Task: estimate the HSE06 result for trigonal CoPd<sub>2</sub>CuSn<sub>4</sub> in P3m1, No. 156 (on the lattice of CoAu2CuSn4).
Answer: calculated band gap 0.0 eV

Q: What does r2SCAN+SOC give for tetragonal UNiSb<sub>2</sub> in P4/nmm, No. 129 (remark: not the ground state)?
A: The density of states within about 0.2 eV of the Fermi level is 0.805 states/eV per atom, the largest spin moment on one atom is 2.082 μB and the largest orbital moment on one atom, in size is 1.230 μB.

Q: What does CHGNet 0.3.0 (machine-learned potential) give for orthorhombic BaSiO<sub>3</sub> in P2<sub>1</sub>2<sub>1</sub>2<sub>1</sub>, No. 19 (-2.4% biaxial strain in the (100) plane)?
A: The energy relative to the unstrained cell is 6.081 meV/atom and the mean in-plane stress, positive in tension is -2.436 GPa.

Task: estimate the LDA result for trigonal In<sub>5</sub>AlN<sub>6</sub> in P3m1, No. 156.
Answer: calculated band gap 0.0 eV

Task: estimate the r²SCAN result for rhombohedral CdGa<sub>4</sub>Bi<sub>4</sub>Se in R3m, No. 160 (at 2 GPa).
Answer: volume 30 Å³/atom

Task: estimate the MACE-MPA-0 (machine-learned potential) result for Ca2LiPt4Ge3 in P-4m2.
Answer: volume 19 Å³/atom

Q: What does r²SCAN give for rhombohedral Hg<sub>4</sub>ZnSeTe<sub>4</sub> in R3m, No. 160 (-1% uniaxial strain along [0001])?
A: The volume is 33 Å³/atom.

Task: estimate the TM result for rhombohedral Hf<sub>2</sub>AlN in R3m, No. 160 (remark: doubtful: it includes the strain energy of another functional's geometry).
Answer: formation energy -1.1 eV/atom

Q: What does PBEsol give for cubic Y<sub>3</sub>SiN in Pm-3m, No. 221?
A: The bulk modulus is 103 GPa.

Q: What does HSE06 give for rhombohedral Mg<sub>2</sub>HfGeO<sub>6</sub> in R3, No. 146?
A: The electron effective mass is 0.47 m_e.

Task: estimate the PBEsol result for cubic Sr<sub>2</sub>LuFeO<sub>6</sub> in Fm-3m, No. 225 (+1% biaxial strain in the (001) plane) (remark: not the ground state).
Answer: volume 13 Å³/atom

Task: estimate the PBEsol result for cubic VTaFe<sub>4</sub> in F-43m, No. 216 (remark: doubtful).
Answer: bulk modulus 207 GPa